Simulation summary

compound; space group; case; theory; result
BeCu2SnSe2S2; C2, no. 5; -; GW (G0W0@r²SCAN); calculated energy band gap 1.12 eV
ScInS3; P21/m, no. 11; ε_[010] = +1.5%, uniaxial; r²SCAN+D3(BJ); calculated energy band gap 2.10 eV
VZrCrRu; P4mm, no. 99; -; OFR2; "density of electronic states g(E) within roughly 0.2 eV on either side of the Fermi level 0.648 states/eV per atom; average Fermi velocity 3.923 10⁵ m/s; spin polarisation near the Fermi level -36.80 %; maximum local spin moment 0.999 μB"
MgHg3S4; P-43m, no. 215; -; LDA; "orientationally averaged effective hole mass (harmonic average) 0.185 mₑ; polycrystalline shear modulus in the Voigt-Reuss-Hill approximation 14.80 GPa; E_VRH 41.24 GPa; C11 75.14 GPa; C12 59.49 GPa"
Li3H2F; P-3m1; -; r²SCAN; "lowest Γ-point phonon frequency excluding acoustic modes (imaginary reported as negative) 204.9 cm-1; direction-averaged optical dielectric constant 2.964; long-wavelength refractive index n∞ averaged over polarisation directions 1.722; birefringence Δn (ne − no) -0.080"
BeCd3STe3; R3m; -; B3LYP; calculated direct gap Eg,dir 1.550 eV
CaCo2GeP; I4mm, no. 107; -; r²SCAN+rVV10; volume 14.7 Å^3/atom
Nb3W3AlSn; R3, no. 146; -; PBEsol; electron-phonon resistivity at 300 K 99.1 μΩ·cm